[HSE06] trigonal CaO₈Zn₇ in P3m1, #156: HSE06 conduction-band complexity factor = 1, smallest principal electron effective mass (HSE06) = 0.27 m_0, effective mass m* of electrons along the axis of largest mass from the HSE06 hybrid functional = 0.29 m_0, assured HSE06 conduction-band complexity factor = 1, assured conduction-band density of states effective mass at the HSE06 level = 0.27 m_0, smallest vertical energy difference, up to 5 eV, between the electron band and the next band near the conduction band edge in HSE06 = 4.18 eV
[Boltzmann equation in r2SCAN] tetragonal GaLiS₄Zn₂ in I4̄2m, #121: relative coherence contribution to the lattice thermal conductivity at 300 K (BTE, r2SCAN) = 0.72 %, κL anisotropy (max/min) at 300 K from the r²SCAN phonon BTE = 1.09, lowest principal lattice thermal conductivity at 300 K from the phonon Boltzmann equation with r2SCAN force constants = 15.00 W/m-K, average frequency-normalised phonon linewidth at 300 K (Boltzmann transport, r2SCAN) = 1.07 %, κl,avg (300 K, phonon BTE, r2SCAN) = 15.45 W/m-K
[r²SCAN] Ca2LaTaO6 in Pc: net magnetic moment μ = 0.0 μ_B/atom
[r2SCAN+rVV10] tetragonal ordered ZnSn₀.₅Ge₀.₅P₂ in I4̄, #82: E_form = -0.3 eV/atom
[r2SCANh] rhombohedral KNdO₂ in R3̄m, #166 (remark: 4f moments left out): net magnetic moment μ = 0.0 μ_B/atom
[r²SCAN] CaCu4P2 in R-3m: E_form = -0.5 eV/atom
[r2SCAN with spin-orbit coupling] trigonal As₄GeTe₇ in P3̄m1, #164: E_inv (r2SCAN, negative for inverted bands) = -0.17 eV
[r2SCAN, by a search for non-collinear orders] trigonal Co₃Ge₂Mn in P3̄m1, #164: net magnetic moment (non-collinear calculation) = 6.09 μB per formula unit
[r2SCAN+rVV10] SrGe2O3 in Cmcm: net magnetic moment μ = 0.0 μ_B/atom
[Ziman's formula (on r2SCAN's electron-phonon coupling, with PBEsol's spin-orbit correction)] PdAsTe in P213: r2SCAN phonon-limited temperature coefficient of resistivity α at 300 K with any correction for spin-orbit coupling = 0.353 % per K
[GGA-PBEsol] hexagonal CInNbV in P6₃mc, #186: density = 7.89 g/cm^3, decomposition energy ΔEd (compound minus competing phases) = 20 meV per atom, density of states at the Fermi level = 0.55 per eV per atom
[r²SCAN] hexagonal GeScTc in P6̄2m, #189: net magnetic moment μ = 0.0 μ_B/atom
[r2SCAN, for the best-conducting or the mean polarisation] Y4SiTe3 in Cmmm (remark: above a zero of ε1 at 1.30 eV that is too damped to count): lowest plasmon excitation energy (polarization-averaged or polarized along the best-conducting direction) = 15.83 eV
[linear response in r2SCAN] Tb3ReB7 in Cmcm: electron-phonon interaction constant λ = 0.53
[r²SCAN] cubic O₂₀Sb₁₂Ti in I23, #197: average volume per atom = 15 A^3/atom
[r2SCAN+rVV10, with independent particles] hexagonal La₃RbTe₄ in P6₃/mmc, #194: optical constant k of the film at 365 nm = 0.81, index of refraction of the film at 365 nm = 2.87